According to at 0 K, r²SCAN, YBiGaAlO6 (P21) has a maximum rij^S of 4.51 pm/V, a clamped n³r along the optimal direction of 49.7 pm/V and a maximum clamped n³r/ε (ε along the applied field) of 1.34 pm/V. At the rev-vdW-DF2 level, IrSi2 (Cmce) shows a mean atomic volume of 15 Å3/atom. According to HSE06+D3, Be2Li4As2S (P-3m1) has a net magnetic moment μ of 0.0 μ_B/atom. At the r²SCAN level, L12 Al3Sc shows a net magnetic moment μ of 0.0 μ_B/atom.